Simulation summary

Calculations on the gas-phase dissociative electron attachment e⁻ + BMe2(OSiH3) → BMe(OSiH3) + CH3⁻ with ωB97M-V//ωB97X-D3(BJ) (remark: not checked against measurements) yield a reaction threshold energy from thermochemistry at 0 K of 4.37 eV. Calculations on the reaction GaF2I(g) + e⁻ → GaFI⁺(g) + F(g) + 2e⁻ with CCSD(T)//ωB97X-D3(BJ) (remark: not checked against measurements) yield a reaction threshold energy from thermochemistry at 0 K of 13.26 eV. Calculations on the gas-phase dissociative ionization e⁻ + YCl3(SMe2) → YCl2(SMe2) + Cl⁺ + 2 e⁻ with PBE0-D3(BJ)//ωB97X-D3(BJ) (remark: not checked against measurements) yield a reaction threshold energy from thermochemistry at 0 K of 18.64 eV. Calculations on the reaction S2F2(g) + e⁻ → SSF(g) + F⁻(g) (parent molecule: disulfur difluoride) with r²SCAN-D4//ωB97X-D3(BJ) (remark: not checked against measurements) yield a reaction threshold energy from thermochemistry at 0 K of -0.14 eV. Calculations on the gas-phase ion-pair formation e⁻ + MoCpCl(CO) → MoCpCl⁻ + CO⁺ + e⁻ with PBE0-D3(BJ)//ωB97X-D3(BJ) (remark: not checked against measurements) yield a reaction threshold energy from thermochemistry at 0 K of 14.80 eV. With r²SCAN-D4//ωB97X-D3(BJ), we obtain for the gas-phase dissociative ionization e⁻ + SiHFBrI → SiHFI + Br⁺ + 2 e⁻ (remark: not checked against measurements) a reaction threshold energy from thermochemistry at 0 K of 15.73 eV. Calculations on the reaction CF3CHFCHF2(g) + e⁻ → CF3CHFCHF(g) + F⁻(g) (parent molecule: 1,1,1,2,3,3-hexafluoropropane) with B2GP-PLYP-D3(BJ)//ωB97X-D3(BJ) (remark: not checked against measurements) yield a reaction threshold energy from thermochemistry at 0 K of 1.53 eV. With PBE0-D3(BJ)//ωB97X-D3(BJ), we obtain for the gas-phase dissociative electron attachment e⁻ + ZnMe(GeH3) → ZnMe + GeH3⁻ (remark: not checked against measurements) a reaction threshold energy from thermochemistry at 0 K of 1.28 eV. With ωB97M-V//ωB97X-D3(BJ), we obtain for the gas-phase dissociative ionization e⁻ + Et2S2 → CH3CH2SSCH2⁺ (rearranged) + CH3 + 2 e⁻ (parent molecule: diethyl disulfide) (remark: not checked against measurements) a reaction threshold energy from thermochemistry at 0 K of 10.22 eV. With r²SCAN-D4//ωB97X-D3(BJ), we obtain for the gas-phase ion-pair formation e⁻ + AsHEt → AsH⁻ + C2H5⁺ + e⁻ (remark: not checked against measurements) a reaction threshold energy from thermochemistry at 0 K of 9.47 eV. Calculations on the gas-phase dissociative ionization e⁻ + SiMe3(NiPr2) → SiMe3 + NiPr2⁺ (rearranged) + 2 e⁻ with r²SCAN-D4//ωB97X-D3(BJ) (remark: not checked against measurements) yield a reaction threshold energy from thermochemistry at 0 K of 8.80 eV. Calculations on the gas-phase ion-pair formation e⁻ + Ru(CO)3(py) → Ru(CO)3⁻ + pyridine⁺ + e⁻ (py: pyridine) with PBE0-D3(BJ)//ωB97X-D3(BJ) (remark: not checked against measurements) yield a reaction threshold energy from thermochemistry at 0 K of 8.76 eV. With PBE0-D3(BJ)//ωB97X-D3(BJ), we obtain for the gas-phase ion-pair formation e⁻ + CHF2CH2 → CHF2⁺ + CH2⁻ + e⁻ (parent molecule: 2,2-difluoroethyl radical) (remark: not checked against measurements) a reaction threshold energy from thermochemistry at 0 K of 12.55 eV. Calculations on the reaction SO2(OH)(g) + e⁻ → SO(OH)⁺(g) + O(g) + 2e⁻ with B2GP-PLYP-D3(BJ)//ωB97X-D3(BJ) (remark: not checked against measurements) yield a reaction threshold energy from thermochemistry at 0 K of 12.47 eV. With PBE0-D3(BJ)//ωB97X-D3(BJ), we obtain for the gas-phase dissociative ionization e⁻ + AgCl(PMe3) → AgCl⁺ + PMe3 + 2 e⁻ (remark: not checked against measurements) a reaction threshold energy from thermochemistry at 0 K of 11.82 eV. With B2GP-PLYP-D3(BJ)//ωB97X-D3(BJ), we obtain for the formation of rearranged Zr(SH)3⁻ and neutral SH by DEA to gaseous Zr(SH)4 (remark: not checked against measurements) a reaction threshold energy from thermochemistry at 0 K of 0.50 eV. Calculations on the gas-phase dissociative ionization e⁻ + SiPhF2 → SiPhF⁺ + F + 2 e⁻ with r²SCAN-D4//ωB97X-D3(BJ) (remark: not checked against measurements) yield a reaction threshold energy from thermochemistry at 0 K of 13.37 eV. Calculations on the reaction IrBr(CO)2(g) + e⁻ → IrBr(CO)⁻(g) + CO⁺(g) + e⁻ with ωB97M-V//ωB97X-D3(BJ) (remark: not checked against measurements) yield a reaction threshold energy from thermochemistry at 0 K of 13.26 eV. With r²SCAN-D4//ωB97X-D3(BJ), we obtain for fragmentation of a free TiCl molecule into Ti⁺ + Cl⁻ by inelastic electron scattering (remark: not checked against measurements) a reaction threshold energy from thermochemistry at 0 K of 7.70 eV. With CCSD(T)//ωB97X-D3(BJ), we obtain for the gas-phase ion-pair formation e⁻ + PtMe3(OH) → PtMe3⁺ + OH⁻ + e⁻ (remark: not checked against measurements) a reaction threshold energy from thermochemistry at 0 K of 7.91 eV. With B2GP-PLYP-D3(BJ)//ωB97X-D3(BJ), we obtain for the gas-phase dissociative electron attachment e⁻ + SeEtF → SeEt + F⁻ (remark: not checked against measurements) a reaction threshold energy from thermochemistry at 0 K of 0.06 eV. Calculations on dissociative electron capture by gaseous RuO2(OH) to form the RuO2⁻ anion and neutral OH with B2GP-PLYP-D3(BJ)//ωB97X-D3(BJ) (remark: not checked against measurements) yield a reaction threshold energy from thermochemistry at 0 K of 1.21 eV. With PBE0-D3(BJ)//ωB97X-D3(BJ), we obtain for the gas-phase dissociative ionization e⁻ + TeH(OEt) → Te(OEt) + H⁺ + 2 e⁻ (remark: not checked against measurements) a reaction threshold energy from thermochemistry at 0 K of 16.19 eV. Calculations on the gas-phase dissociative ionization e⁻ + MoCp2F2 → MoCpF2⁺ + Cp + 2 e⁻ with ωB97M-V//ωB97X-D3(BJ) (remark: not checked against measurements; a ground state's spin is unsure) yield a reaction threshold energy from thermochemistry at 0 K of 9.58 eV.